DFT results

Compound & System & Theory & Remark & Barrier to migrate 10 Å from its lowest site [eV] \\
\hline
one extra Rh atom in carbon-doped silicon oxide (SiCOH) with a 1:3 methyl-to-Si ratio & charge +1, mean over cells & HSE06 on r²SCAN geometries & not checked against measurements; the glass is a bond-switching model & 0.68 \\
an extra Ti atom in hydrogenated amorphous silicon carbonitride (SiCN:H) with 39% H & charge +1, mean over cells & DD-PBE0 on r²SCAN geometries & not checked against measurements; the glass is a bond-switching model; an electronic state is unsure; a lower path may be missing; a saddle is unconfirmed & 3.55 \\
niobium interstitial in amorphous Si$_3$N$_4$ & charge 0, mean over cells & r²SCAN+rVV10 on r²SCAN geometries & not checked against measurements; a learned potential made the glass; an electronic state is unsure; the guest binds to a flaw of the glass in some cells; a lower path may be missing & 4.93 \\
an extra Ni atom in amorphous In2O3 & charge +2, mean over cells & HSE06 on r²SCAN geometries & not checked against measurements; a learned potential made the glass; charge or spin leaves the guest in some cells; an electronic state is unsure & 2.19 \\
H-free amorphous silicon oxycarbide (9% C) with one extra Sn atom & charge 0, mean over cells & HSE06 on r²SCAN geometries & not checked against measurements; the glass is a bond-switching model; a lower path may be missing & 3.38 \\
an extra Mo atom in amorphous MgAl2O4 & charge +3, mean over cells & PBEsol on r²SCAN geometries & not checked against measurements; a learned potential made the glass & 3.20 \\
one additional Ge atom in an amorphous SiO$_2$ network carrying one OH group per six Si atoms & charge 0, mean over cells & PBEsol on r²SCAN geometries & not checked against measurements; the glass is a bond-switching model & 2.74 \\
an extra Mn atom in porous organosilicate glass (SiCOH) with two methyl groups to three Si & charge +1, mean over cells & r²SCAN+rVV10 on r²SCAN geometries & not checked against measurements; the glass is a bond-switching model; a lower path may be missing & 0.79 \\